TiNi4Pt7 in P-1; r²SCAN; electronic DOS at the Fermi energy: 0.88 per eV per atom
CaLaCuAg in F-43m; r²SCAN; electronic DOS at the Fermi energy: 0.74 per eV per atom
Ni7Sn2GeAs2 in I4/mmm; r²SCAN; electronic DOS at the Fermi energy: 0.30 per eV per atom
YNi3Si2 in P6_3/mmc; r²SCAN; electronic DOS at the Fermi energy: 0.58 per eV per atom
LaPtCu2 in R3m; r²SCAN; electronic DOS at the Fermi energy: 0.39 per eV per atom
Co4NiRh in P-1; r²SCAN; electronic DOS at the Fermi energy: 0.90 per eV per atom
MgPd3B in Cc; r²SCAN; electronic DOS at the Fermi energy: 0.21 per eV per atom
RhPt2B in Pmmn; r²SCAN; electronic DOS at the Fermi energy: 0.61 per eV per atom
Y8PdGe3Te4 in R-3m; r2SCAN+rVV10; electronic DOS at the Fermi energy: 0.43 per eV per atom
HfNi5P4 in Immm; r²SCAN; electronic DOS at the Fermi energy: 0.49 per eV per atom
Sr2Ir3PtSi4 in P-4m2; r²SCAN; electronic DOS at the Fermi energy: 0.53 per eV per atom
AuRh2S4 in Fd-3m; r²SCAN; electronic DOS at the Fermi energy: 0.77 per eV per atom
NbV3Mn4 in Pmmm; r²SCAN; electronic DOS at the Fermi energy: 0.59 per eV per atom
MnZr2S4 in C2/m; r²SCAN; electronic DOS at the Fermi energy: 0.29 per eV per atom
Ag3ZnAl6 in P-3m1; r²SCAN; electronic DOS at the Fermi energy: 0.27 per eV per atom
Ti9Ni2Ru18B8 in P4/mbm; r²SCAN; electronic DOS at the Fermi energy: 0.43 per eV per atom